{"compound": "Si0.5Ge0.5(100)-(2×1) slab with every dimer atom bonded to a single F", "system": "etch step (*Ge)SiF3 + HF(g) → *GeH + SiF4(g) (HF breaking the last Si-Ge back bond; once the site has reacted with 2 F2), Si site with initial d(Si–F) = 1.56, 1.59, 1.59 Å and d(Si–Ge) = 2.36 Å, 1.22 nm² supercell", "method": "RPBE//r2SCAN+rVV10", "remark": "r2SCAN+rVV10 missed its lab check on barriers; a higher saddle may lie on the way; one random arrangement of the alloy; other bonds change too; the saddle covers only a later part of the step; the saddle covers only part of the step", "reverse barrier (from the adsorbed products) [eV]": 2.17}
{"compound": "(101) surface of α-cristobalite SiO2 with 4.9 F/nm²", "system": "ligand transfer F* + AlCl(CH3)2 → Cl* + AlF(CH3)2, which hands Cl to a top Si atom (originally bonded to 3 O and 1 F), in-plane supercell area: 1.63 nm2", "method": "rev-vdW-DF2//r2SCAN+rVV10", "remark": "r2SCAN+rVV10 missed its lab check on barriers; a higher saddle may lie on the way; the by-product is still bonded; the saddle covers only part of the step", "reverse barrier (from the adsorbed products) [eV]": 0.13}
{"compound": "β-Si3N4(0001) terminated with 6.0 NH2 and 6.0 NH groups per nm²", "system": "reaction N-H* + N-Si(SiCl3)Cl2* → (N)2Si(SiCl3)Cl* + HCl (later ligand exchange; following N-H* + Si2Cl6 → N-Si(SiCl3)Cl2* + HCl; the grafted Si is bonded to one NH of the surface; SiCl3 = trichlorosilyl), 1.50 nm² simulation cell", "method": "HSE06-D3(BJ)//r2SCAN+rVV10", "remark": "r2SCAN+rVV10 missed its lab check on barriers; may be largely strain; other bonds change too; the saddle may be that of another motion", "reverse barrier (from the adsorbed products) [eV]": 0.88, "overall barrier (largest rise from any state to a later one, desorption included) [eV]": 1.88}
{"compound": "Si(111) covered by 1 ML H (one per top Si atom)", "system": "etch step (*Si)3SiF + HF(g) + NH3(g) → (*Si)2SiF2 + *SiH + NH3(g) (HF breaking the Si-Si back bond, with NH3 as the proton's relay), in-plane supercell area: 1.15 nm2", "method": "ωB97M-V//r2SCAN+rVV10 with a CCSD(T) cluster correction", "remark": "r2SCAN+rVV10 missed its lab check on barriers; a higher saddle may lie on the way; the saddle covers only a later part of the step; the saddle covers only part of the step", "reverse barrier (from the adsorbed products) [eV]": 1.65}